Simulation summary

PBEsol + Landauer transport predicts that the Σ57 (445)[1-10] symmetric tilt grain boundary in bcc W (remark: the same calculation in r2SCAN missed its lab check) has a RA product of 1.23 fΩ m², an average electron reflection coefficient of 53.3 % and a Landauer G/A of 0.4330 ×10¹⁵ S/m². PBEsol+SOC + Landauer transport predicts that the Σ3 (110) twist grain boundary in rock-salt HfN (remark: the same calculation in r2SCAN missed its lab check on pure metals' clean boundaries) has a RA product of 2.49 fΩ m², an average electron reflection coefficient of 73.8 % and a Landauer G/A of 0.2963 ×10¹⁵ S/m². LDA + Landauer transport gives the L10 TiAl(101) / 7.2 F atoms per nm² / L10 TiAl(101) junction (listed from the bottom up, close-packed rows parallel, the two leads aligned) (remark: the same calculation in r2SCAN missed its lab check on sharp joins of pure metals; an idealized interface; its magnetic state is unsure) a RA product of 2.49 fΩ m², an average electron reflection coefficient of 68.5 % and a Landauer G/A of 0.2748 ×10¹⁵ S/m². PBEsol + Landauer transport predicts that the (22-43)[1-100] symmetric tilt GB in hcp Hf (remark: the same calculation in r2SCAN missed its lab check) has a RA product of 2.39 fΩ m², an average electron reflection coefficient of 56.1 % and a Landauer G/A of 0.2343 ×10¹⁵ S/m². LAK + Landauer transport gives a junction of two bcc Mo(001) electrodes separated by C at 6.7 atoms per nm² (layers listed bottom to top, close-packed directions aligned) (remark: the same calculation in r2SCAN missed its lab check on sharp joins of pure metals; an idealized interface) a RA product of 1.01 fΩ m², an average electron reflection coefficient of 54.9 % and a Landauer G/A of 0.5447 ×10¹⁵ S/m². LAK + Landauer transport gives the Σ3 (110) twist grain boundary in fcc Au (remark: the same calculation in r2SCAN missed its lab check) a RA product of 0.261 fΩ m², an average electron reflection coefficient of 19.1 % and a Landauer G/A of 0.7318 ×10¹⁵ S/m². LAK + Landauer transport predicts that the Pd3Si-terminated Fe2P-type Pd2Si(0001) / 7.4 O atoms per nm² / Pd3Si2-terminated Fe2P-type Pd2Si(0001) junction (from bottom to top, no twist between close-packed directions, aligned leads) (remark: the same calculation in r2SCAN missed its lab check on sharp joins of pure metals; an idealized interface; may not be converged; a lower structure may exist) has a RA product of 3.77 fΩ m², an average electron reflection coefficient of 64.4 % and a Landauer G/A of 0.1707 ×10¹⁵ S/m².